| compound | system | theory | remark | result |
|---|---|---|---|---|
| amorphous SiN:H containing 20 at.% hydrogen (modeled as Si44N62H26) | one N2 molecule, at one cell's bottleneck, in a ring of 6 Si and 6 N atoms, centred 1.52 Å from the nearest atom of the undisturbed glass, closest contact N to H 2.03 Å, at the transition state | r2SCAN+rVV10 | the glass is a bond-switching model; for the intact gas, which may also react with the glass | maximum guest harmonic frequency in the frozen-host approximation 2410 cm^-1; 2nd highest harmonic frequency of the guest (host atoms fixed) 400 cm^-1; 3rd highest harmonic frequency of the guest (host atoms fixed) 340 cm^-1; 4th highest harmonic eigenfrequency of the guest with the glass immobilised 330 cm^-1; 5th highest harmonic eigenfrequency of the guest with the glass immobilised 230 cm^-1 |
| Si36N22C28H54 model of a-SiCN:H at 39 at% H | one H2 molecule, transition state at the bottleneck of one cell, ring of 12 Si, 5 C and 7 N atoms, centered 1.75 Å from the nearest atom of the unperturbed glass, shortest contact H–H 1.87 Å | r2SCAN+rVV10 | the glass is a bond-switching model | maximum guest harmonic frequency in the frozen-host approximation 4500 cm^-1; 2nd highest harmonic frequency of the guest (host atoms fixed) 860 cm^-1; 3rd highest harmonic frequency of the guest (host atoms fixed) 400 cm^-1; 4th highest harmonic eigenfrequency of the guest with the glass immobilised 260 cm^-1; 5th highest harmonic eigenfrequency of the guest with the glass immobilised 170 cm^-1 |
| ZrO2 in non-crystalline form | one H2O molecule, at rest in the lowest-energy site of one cell, centered 2.1 Å from the nearest atom of the pristine glass, shortest contact H–O 1.40 Å | r2SCAN+rVV10 | a learned potential made the glass; for the intact gas, which may also react with the glass | maximum guest harmonic frequency in the frozen-host approximation 3240 cm^-1; 2nd highest harmonic frequency of the guest (host atoms fixed) 2350 cm^-1; 3rd highest harmonic frequency of the guest (host atoms fixed) 1660 cm^-1; 4th highest harmonic eigenfrequency of the guest with the glass immobilised 1000 cm^-1; 5th highest harmonic eigenfrequency of the guest with the glass immobilised 930 cm^-1; 6th highest harmonic eigenfrequency of the guest with the glass immobilised 740 cm^-1 |
| amorphous Si4O5N2 | one Cl2 molecule, at one cell's bottleneck, in a ring of 6 Si, 1 N and 5 O atoms, centred 1.95 Å from the nearest atom of the undisturbed glass, closest contact Cl to O 2.65 Å, at the transition state | r2SCAN+rVV10 | a learned potential made the glass; for the intact gas, which may also react with the glass | maximum guest harmonic frequency in the frozen-host approximation 500 cm^-1; 2nd highest harmonic frequency of the guest (host atoms fixed) 280 cm^-1; 3rd highest harmonic frequency of the guest (host atoms fixed) 240 cm^-1; 4th highest harmonic eigenfrequency of the guest with the glass immobilised 230 cm^-1; 5th highest harmonic eigenfrequency of the guest with the glass immobilised 170 cm^-1 |
| Si3N4 in non-crystalline form | one N2 molecule, at rest in the lowest-energy site of one cell, centered 2.61 Å from the nearest atom of the pristine glass, shortest contact N–Si 2.21 Å | r2SCAN+rVV10 | a learned potential made the glass; for the intact gas, which may also react with the glass | maximum guest harmonic frequency in the frozen-host approximation 2400 cm^-1; 2nd highest harmonic frequency of the guest (host atoms fixed) 340 cm^-1; 3rd highest harmonic frequency of the guest (host atoms fixed) 320 cm^-1; 4th highest harmonic eigenfrequency of the guest with the glass immobilised 270 cm^-1; 5th highest harmonic eigenfrequency of the guest with the glass immobilised 230 cm^-1; 6th highest harmonic eigenfrequency of the guest with the glass immobilised 160 cm^-1 |
| Al2SiO5 in non-crystalline form | one Ar atom, at the saddle point of the hop through one cell's limiting aperture, a ring window of 5 Al and 5 O atoms, centered 1.04 Å from the closest atom of the undeformed glass, nearest contact Ar–O 2.46 Å | r2SCAN+rVV10 | a learned potential made the glass; bonds of the glass change | maximum guest harmonic frequency in the frozen-host approximation 320 cm^-1; 2nd highest harmonic frequency of the guest (host atoms fixed) 230 cm^-1 |
| amorphous SiO2 of ordinary density, built by bond switching | one CH4 molecule, at one cell's lowest site, centred 2.83 Å from the nearest atom of the undisturbed glass, closest contact H to O 2.39 Å, at rest | r2SCAN+rVV10 | the glass is a bond-switching model | 13th highest harmonic eigenfrequency of the guest with the glass immobilised 120 cm^-1; 14th highest harmonic eigenfrequency of the guest with the glass immobilised 90 cm^-1 |
| hydrogenated amorphous silicon, with 10% H (modelled as H12Si108) | one CH4 molecule, at one cell's lowest site, centred 2.51 Å from the nearest atom of the undisturbed glass, closest contact H to H 2.25 Å, at rest | r2SCAN+rVV10 | a learned potential made the glass | 7th highest harmonic eigenfrequency of the guest with the glass immobilised 1300 cm^-1; 8th highest harmonic eigenfrequency of the guest with the glass immobilised 1300 cm^-1; 9th highest harmonic eigenfrequency of the guest with the glass immobilised 1290 cm^-1; 10th highest harmonic eigenfrequency of the guest with the glass immobilised 240 cm^-1; 11th highest harmonic eigenfrequency of the guest with the glass immobilised 210 cm^-1; 12th highest harmonic eigenfrequency of the guest with the glass immobilised 180 cm^-1 |
| OSG network (SiCOH) of composition Si22C22O33H66 with as many CH3 groups as silicon atoms | one CH4 molecule, guest stationary in the most stable position of one cell, its centre 2.81 Å from the nearest atom of the empty glass, nearest guest–host pair H–H at 2.43 Å | r2SCAN+rVV10 | the glass is a bond-switching model | maximum guest harmonic frequency in the frozen-host approximation 3130 cm^-1; 2nd highest harmonic frequency of the guest (host atoms fixed) 3130 cm^-1; 3rd highest harmonic frequency of the guest (host atoms fixed) 3120 cm^-1; 4th highest harmonic eigenfrequency of the guest with the glass immobilised 3000 cm^-1; 5th highest harmonic eigenfrequency of the guest with the glass immobilised 1540 cm^-1; 6th highest harmonic eigenfrequency of the guest with the glass immobilised 1540 cm^-1 |
| amorphous SiBCN containing 8 atomic percent hydrogen (modeled as Si28B24N54C8H10) | one H2 molecule, transition state at the bottleneck of one cell, ring of 5 Si, 2 B and 7 N atoms, centered 1.68 Å from the nearest atom of the unperturbed glass, shortest contact H–H 1.81 Å | r2SCAN+rVV10 | the glass is a bond-switching model; for the intact gas, which may also react with the glass | maximum guest harmonic frequency in the frozen-host approximation 4420 cm^-1; 2nd highest harmonic frequency of the guest (host atoms fixed) 700 cm^-1; 3rd highest harmonic frequency of the guest (host atoms fixed) 510 cm^-1; 4th highest harmonic eigenfrequency of the guest with the glass immobilised 430 cm^-1; 5th highest harmonic eigenfrequency of the guest with the glass immobilised 300 cm^-1 |
| amorphous sp²-bonded BN | one NH3 molecule, at one cell's bottleneck, in a ring of 9 B and 9 N atoms, centred 2.48 Å from the nearest atom of the undisturbed glass, closest contact H to N 1.96 Å, at the transition state | r2SCAN+rVV10 | the glass is a bond-switching model; for the intact gas, which may also react with the glass; the barrier is only a lower bound for its path; one of the path's saddles is unconfirmed, so the barrier may be too low; a lower path may be missing | maximum guest harmonic frequency in the frozen-host approximation 3570 cm^-1; 2nd highest harmonic frequency of the guest (host atoms fixed) 3540 cm^-1; 3rd highest harmonic frequency of the guest (host atoms fixed) 3410 cm^-1; 4th highest harmonic eigenfrequency of the guest with the glass immobilised 1640 cm^-1; 5th highest harmonic eigenfrequency of the guest with the glass immobilised 1630 cm^-1; 6th highest harmonic eigenfrequency of the guest with the glass immobilised 1060 cm^-1 |
| Al3O3N in non-crystalline form | one H2 molecule, at the saddle point of the hop through one cell's limiting aperture, a ring window of 4 Al and 4 O atoms, centered 1.89 Å from the closest atom of the undeformed glass, nearest contact H–O 1.96 Å | r2SCAN+rVV10 | a learned potential made the glass; bonds of the glass change; for the intact gas, which may also react with the glass | maximum guest harmonic frequency in the frozen-host approximation 4320 cm^-1; 2nd highest harmonic frequency of the guest (host atoms fixed) 1190 cm^-1; 3rd highest harmonic frequency of the guest (host atoms fixed) 1140 cm^-1; 4th highest harmonic eigenfrequency of the guest with the glass immobilised 1070 cm^-1; 5th highest harmonic eigenfrequency of the guest with the glass immobilised 730 cm^-1 |
| organosilicate glass (SiCOH) with one methyl group to three Si (modelled as Si30C10O55H30) | one NH3 molecule, at one cell's bottleneck, centred 1.92 Å from the nearest atom of the undisturbed glass, closest contact N to H 2.20 Å, at the transition state | r2SCAN+rVV10 | the glass is a bond-switching model | 7th highest harmonic eigenfrequency of the guest with the glass immobilised 300 cm^-1; 8th highest harmonic eigenfrequency of the guest with the glass immobilised 240 cm^-1; 9th highest harmonic eigenfrequency of the guest with the glass immobilised 190 cm^-1; 10th highest harmonic eigenfrequency of the guest with the glass immobilised 160 cm^-1; 11th highest harmonic eigenfrequency of the guest with the glass immobilised 100 cm^-1 |
| amorphous SiC:H dielectric whose H atomic fraction is 42% (represented by Si40C44H60) | one Kr atom, at the top of the barrier in one periodic cell's bottleneck, closest contact 2.28 Å between Kr of the gas and H of the glass, opening centred 1.42 Å from the nearest atom of the undisturbed structure | r2SCAN+rVV10 | the glass is a bond-switching model | maximum guest harmonic frequency in the frozen-host approximation 200 cm^-1; 2nd highest harmonic frequency of the guest (host atoms fixed) 150 cm^-1 |
| porous organosilicate glass (SiCOH) with a CH3:Si ratio of 2:3 (Si27C18O45H54 model) | one CH4 molecule, transition-state geometry, bottleneck of one simulation cell, centered 2.66 Å from the nearest atom of the unperturbed host, shortest guest–host contact 2.25 Å (H···H) | r2SCAN+rVV10 | the glass is a bond-switching model; one of the path's saddles is unconfirmed, so the barrier may be too low | maximum guest harmonic frequency in the frozen-host approximation 3150 cm^-1; 2nd highest harmonic frequency of the guest (host atoms fixed) 3130 cm^-1; 3rd highest harmonic frequency of the guest (host atoms fixed) 3120 cm^-1; 4th highest harmonic eigenfrequency of the guest with the glass immobilised 3010 cm^-1; 5th highest harmonic eigenfrequency of the guest with the glass immobilised 1550 cm^-1; 6th highest harmonic eigenfrequency of the guest with the glass immobilised 1540 cm^-1 |
| Nb2O5 in non-crystalline form | one H2 molecule, at rest in the lowest-energy site of one cell, centered 2.46 Å from the nearest atom of the pristine glass, shortest contact H–Nb 2.46 Å | r2SCAN+rVV10 | a learned potential made the glass | maximum guest harmonic frequency in the frozen-host approximation 4240 cm^-1; 2nd highest harmonic frequency of the guest (host atoms fixed) 720 cm^-1; 3rd highest harmonic frequency of the guest (host atoms fixed) 560 cm^-1; 4th highest harmonic eigenfrequency of the guest with the glass immobilised 350 cm^-1; 5th highest harmonic eigenfrequency of the guest with the glass immobilised 290 cm^-1; 6th highest harmonic eigenfrequency of the guest with the glass immobilised 190 cm^-1 |
| amorphous fluorinated silicon oxide (SiOF) with 7 at.% fluorine (simulation cell Si36F8O68) | one H2O molecule, at the saddle point of the hop through one cell's limiting aperture, a ring window of 7 Si and 7 O atoms, centered 2.08 Å from the closest atom of the undeformed glass, nearest contact H–O 2.17 Å | r2SCAN+rVV10 | the glass is a bond-switching model; one of the path's saddles is unconfirmed, so the barrier may be too low | 7th highest harmonic eigenfrequency of the guest with the glass immobilised 250 cm^-1; 8th highest harmonic eigenfrequency of the guest with the glass immobilised 210 cm^-1 |
| AlN in non-crystalline form | one Kr atom, at rest in the lowest-energy site of one cell, centered 0.79 Å from the nearest atom of the pristine glass, shortest contact Kr–Al 2.55 Å | r2SCAN+rVV10 | a learned potential made the glass; bonds of the glass change | maximum guest harmonic frequency in the frozen-host approximation 210 cm^-1; 2nd highest harmonic frequency of the guest (host atoms fixed) 140 cm^-1; 3rd highest harmonic frequency of the guest (host atoms fixed) 120 cm^-1 |
| Si2N2O in non-crystalline form | one N2 molecule, at rest in the lowest-energy site of one cell, centered 2.62 Å from the nearest atom of the pristine glass, shortest contact N–O 2.55 Å | r2SCAN+rVV10 | a learned potential made the glass; for the intact gas, which may also react with the glass | maximum guest harmonic frequency in the frozen-host approximation 2480 cm^-1; 2nd highest harmonic frequency of the guest (host atoms fixed) 240 cm^-1; 3rd highest harmonic frequency of the guest (host atoms fixed) 200 cm^-1; 4th highest harmonic eigenfrequency of the guest with the glass immobilised 140 cm^-1; 5th highest harmonic eigenfrequency of the guest with the glass immobilised 120 cm^-1; 6th highest harmonic eigenfrequency of the guest with the glass immobilised 80 cm^-1 |
| borophosphosilicate glass with three B and two P to 14 Si (modelled as Si28B6P4O75) | one Ar atom, at one cell's bottleneck, in a ring of 5 Si, 1 B, 1 P and 7 O atoms, centred 2.04 Å from the nearest atom of the undisturbed glass, closest contact Ar to O 2.60 Å, at the transition state | r2SCAN+rVV10 | the glass is a bond-switching model | maximum guest harmonic frequency in the frozen-host approximation 250 cm^-1; 2nd highest harmonic frequency of the guest (host atoms fixed) 180 cm^-1 |
| Si46N32C26H28 model of a-SiCN:H at 21 at% H | one HF molecule, at rest in the lowest-energy site of one cell, centered 2.22 Å from the nearest atom of the pristine glass, shortest contact H–N 1.60 Å | r2SCAN+rVV10 | the glass is a bond-switching model; for the intact gas, which may also react with the glass | maximum guest harmonic frequency in the frozen-host approximation 2600 cm^-1; 2nd highest harmonic frequency of the guest (host atoms fixed) 1070 cm^-1; 3rd highest harmonic frequency of the guest (host atoms fixed) 980 cm^-1; 4th highest harmonic eigenfrequency of the guest with the glass immobilised 220 cm^-1; 5th highest harmonic eigenfrequency of the guest with the glass immobilised 110 cm^-1; 6th highest harmonic eigenfrequency of the guest with the glass immobilised 100 cm^-1 |
| HfO2 in non-crystalline form | one H2O molecule, at rest in the lowest-energy site of one cell, centered 0.93 Å from the nearest atom of the pristine glass, shortest contact H–O 1.51 Å | r2SCAN+rVV10 | a learned potential made the glass; bonds of the glass change; for the intact gas, which may also react with the glass | maximum guest harmonic frequency in the frozen-host approximation 3490 cm^-1; 2nd highest harmonic frequency of the guest (host atoms fixed) 2680 cm^-1; 3rd highest harmonic frequency of the guest (host atoms fixed) 1570 cm^-1; 4th highest harmonic eigenfrequency of the guest with the glass immobilised 990 cm^-1; 5th highest harmonic eigenfrequency of the guest with the glass immobilised 800 cm^-1; 6th highest harmonic eigenfrequency of the guest with the glass immobilised 770 cm^-1 |
| a-SiO2 with OH:Si = 1:6 (Si36O75H6 cell) | one HCl molecule, at rest in the lowest-energy site of one cell, centered 3.1 Å from the nearest atom of the pristine glass, shortest contact H–O 1.87 Å | r2SCAN+rVV10 | the glass is a bond-switching model | maximum guest harmonic frequency in the frozen-host approximation 2710 cm^-1; 2nd highest harmonic frequency of the guest (host atoms fixed) 460 cm^-1; 3rd highest harmonic frequency of the guest (host atoms fixed) 360 cm^-1; 4th highest harmonic eigenfrequency of the guest with the glass immobilised 100 cm^-1; 5th highest harmonic eigenfrequency of the guest with the glass immobilised 60 cm^-1; 6th highest harmonic eigenfrequency of the guest with the glass immobilised 50 cm^-1 |
| amorphous SiOCN containing 11 atomic percent hydrogen (modeled as Si40O40N18C10H14) | one CH4 molecule, saddle-point configuration at one model cell's migration bottleneck, inside a ring containing 7 Si, 2 N and 5 O, centre 1.83 Å from the nearest atom of the guest-free glass, minimum guest–host distance 1.96 Å (H–O) | r2SCAN+rVV10 | the glass is a bond-switching model | 13th highest harmonic eigenfrequency of the guest with the glass immobilised 340 cm^-1; 14th highest harmonic eigenfrequency of the guest with the glass immobilised 280 cm^-1 |